Calculated properties

Q: What does MACE-MPA-0 (machine-learned potential) give for GaTi3N (Cmcm) (remark: without LO-TO splitting)?
A: The highest zone-center phonon is 505 cm⁻¹.

Task: estimate the r2SCAN meta-GGA result for Sn3Cu8 (C2/m) (remark: without LO-TO splitting).
Answer: highest zone-center phonon 200 cm⁻¹